Simulation summary

With GGA-PBEsol, we obtain for the (010) surface of Au3In2Sn (P21/m) (5.8 Å film) an E_vac − EF of 4.3 eV.
With HISS, we obtain for the (10-11) surface of Au4Zn (R-3m) (7.5 Å film) an E_vac − EF of 4.8 eV.
With r²SCAN, we obtain for the (10-10) surface of Sr2Ag3In6 (P-62m) (14.6 Å film) an E_vac − EF of 3.4 eV.
Calculations on the (100) surface of Pd2GeSi (P21) (4.9 Å film) with HSE (remark: doubtful) yield an E_vac − EF of 4.5 eV.
With BEEF-vdW, we obtain for the (110) surface plane of Ti3RuPd4 (P4/mmm, No. 123) (thickness t = 11.2 Å) an E_vac − EF of 4.6 eV.
With r²SCAN+rVV10, we obtain for the (001) surface of Cr2Rh5 (C2/c) (16.9 Å film) (remark: doubtful) an E_vac − EF of 4.4 eV.
Calculations on the (110) surface plane of WCrB2 (I41md, No. 109) (thickness t = 4.3 Å) with HSE yield an E_vac − EF of 4.7 eV.
With r²SCAN, we obtain for the (100) surface plane of Mn2ZrWO8 (Cmmm, No. 65) (thickness t = 9.7 Å) (remark: not the ground state) an E_vac − EF of 5.8 eV.
With HSE, we obtain for a (100) film of CaCu9Cd2 (about 8 Å thick) an E_vac − EF of 4.3 eV.
Calculations on the (100) surface plane of Co3AlSi5 (C2/c, No. 15) (thickness t = 11.4 Å) with HSEsol yield an E_vac − EF of 5.0 eV.
Calculations on the (11-20) surface plane of NiBiTe (P3m1, No. 156) (thickness t = 4.0 Å) with r²SCAN+rVV10 yield an E_vac − EF of 4.7 eV.
Calculations on the (100) surface plane of TiCu2 (Cmcm, No. 63) (thickness t = 15.7 Å) with GGA-PBEsol yield an E_vac − EF of 4.9 eV.
Calculations on the (001) surface of Mg8AuAl2 (Immm) (21.4 Å film) with r²SCAN+rVV10 yield an E_vac − EF of 4.1 eV.
Calculations on the (11-20) surface of Sc2SbS (R3m) (9.3 Å film) with r²SCAN+SOC yield an E_vac − EF of 3.9 eV.
With BEEF-vdW, we obtain for the (010) surface plane of Ba2LaO3 (Immm, No. 71) (thickness t = 10.6 Å) an E_vac − EF of 2.6 eV.
Calculations on the (010) surface of MnBSi (P21/m) (4.3 Å film) with PBEsol+SOC yield an E_vac − EF of 4.8 eV.
With MGGAC, we obtain for the (100) surface plane of NiTi (P21/m, No. 11) (thickness t = 11.3 Å) an E_vac − EF of 3.2 eV.
Calculations on the (11-20) surface of Hf2NiCu3Ga2 (P3m1) (6.2 Å film) with HSE yield an E_vac − EF of 4.7 eV.
Calculations on a (001) thin film of Nb2W (thickness of about 10 Å, with substitution of the outermost Nb by Mo) with HSE yield an E_vac − EF of 3.7 eV.
With r²SCAN, we obtain for the (10-11) surface plane of Ag5Al2 (R-3m, No. 166) (thickness t = 10.0 Å) (remark: doubtful: the cells may differ in a second way, such as a distortion that only some of them made, so their differences needn't come from the stated change) an E_vac − EF of 4.2 eV.
Calculations on the (11-20) surface of HfZrCS (R3m) (6.7 Å film) with HSE yield an E_vac − EF of 3.5 eV.
Calculations on the (10-10) surface plane of Al2C (P63/mmc, No. 194) (thickness t = 13.5 Å) with vdW-DF-C09 (remark: doubtful) yield an E_vac − EF of 3.4 eV.
Calculations on the (110) surface of LaScPd2 (P4/mmm) (11.9 Å film) with LDA yield an E_vac − EF of 3.2 eV.
With HSE12, we obtain for the (0001) surface plane of Mg6In8Ga (R-3, No. 148) (thickness t = 12.2 Å) an E_vac − EF of 3.9 eV.
With EV93, we obtain for the (001) surface plane of ZrTi2Nb6 (C2/m, No. 12) (thickness t = 14.0 Å) an E_vac − EF of 4.0 eV.
With GGA-PBEsol, we obtain for a (100) film of Pd8Ag (about 8 Å thick ({110} on the underlying cubic axes)) an E_vac − EF of 4.8 eV.
Calculations on the (10-10) surface plane of KAg2 (P63/mmc, No. 194) (thickness t = 14.9 Å) with LDA yield an E_vac − EF of 2.0 eV.
Calculations on a (100) thin film of MoIr8 (t_film ≈ 8 Å, surface ∥ parent {110}_cubic, outermost Ir → Pd) with HSE yield an E_vac − EF of 4.4 eV.
Calculations on the (100) surface of Mn2Fe (C2/m) (13.0 Å film) with GGA-PBEsol (remark: doubtful) yield an E_vac − EF of 4.4 eV.
Calculations on the (001) surface of Fe3Si4 (C2/m) (13.3 Å film) with r²SCAN (remark: doubtful) yield an E_vac − EF of 4.3 eV.
With HSE, we obtain for the (10-10) surface plane of Ca3PdIn3Sn2 (P-62m, No. 189) (thickness t = 19.6 Å) an E_vac − EF of 3.5 eV.
With r²SCAN, we obtain for the (100) surface plane of Ti5Pd (Cmmm, No. 65) (thickness t = 4.4 Å) an E_vac − EF of 4.0 eV.